DFT results

Crystal	Symmetry	Case	Method	Electron mobility at 300 K (AMSET) [cm² V⁻¹ s⁻¹]	Electron mobility μ$_{e}$ at 300 K along the second-highest-mobility axis (AMSET) [cm² V⁻¹ s⁻¹]	Fraction of electron scattering due to polar phonons in the pure crystal at 300 K [%]	Fröhlich scattering rate for electrons in the pristine material at 300 K [per ps]	Electron mobility at n = 10¹⁹ cm⁻³ and 300 K (AMSET) [cm² V⁻¹ s⁻¹]	AMSET n-type conductivity at 300 K for n = 10¹⁹ cm⁻³ [S/cm]
Bi4Te5S	R-3m	temperature: 300, bands: hse06, carriers: electrons, doping: 19	AMSET without the carriers' screening of phonons (r2SCAN's bands fitted to HSE06's, with spin-orbit coupling)	185	267	93	39.8	148	238